First-principles data

formula & symmetry & system & functional & remark & result \\
\hline
HfSnS$_3$Se & Imm2 & - & HSE12s & - & calculated energy band gap 0.96 eV \\
KNbO3 & P4mm & Ru substituting for Nb, 1 in 8 & DFT (PBEsol) & - & ΔE$_{sub}$ 6.85 eV \\
Ti$_2$C & P$\bar{3}$m1 & (11$\bar{2}$0) facet, 9.1-Å-thick slab & AM05 & - & work function Φ 2.75 eV \\
LuSc5IrO12 & P1 & - & r2SCAN meta-GGA & - & Hill-averaged shear modulus G$_H$ 78.31 GPa; VRH Young's modulus 204.4 GPa; largest on-site spin moment 1.347 μ_B; Sc$_6$IrO$_{12}$–Lu$_6$IrO$_{12}$ mixing energy (R$\bar{3}$ endmembers as reference) 3.028 meV per atom; Voigt-Reuss-Hill Poisson ratio ν$_{VRH}$ 0.305; longitudinal sound speed in the polycrystalline material 6.862 km s⁻¹ \\
InGaN$_2$ & Pm & In-site Sc ($\mathrm{Sc_{In}}$) (site 2 of 3), sublattice concentration 1/6 & r2SCAN+SOC & doubtful: it includes the strain energy of another functional's geometry & ΔE$_{sub}$ -3.45 eV \\
Cu2SnBr6 & - & neutral Cu-on-Sn antisite in a sheet, 36-atom cell & GAM & - & total spin magnetic moment of the cell 1 μ_B; largest on-site spin moment 0.342 μ_B \\
Ca$_2$PtO$_4$ & Cmmm & neutral O vacancy ($\mathrm{V_{O}}$) (4-fold site), 28-atom supercell, referenced to the pure elements & r2SCAN meta-GGA & - & formation energy 2.94 eV \\
Zr$_4$AlGe$_7$ & C2 & neutral Al-on-Ge antisite defect ($\mathrm{Al_{Ge}}$) (site 5 of 5), 48-atom simulation cell & r2SCAN+SOC & - & density of electronic states g(E) within roughly 0.4 eV on either side of the Fermi level 0.227 states/eV per atom \\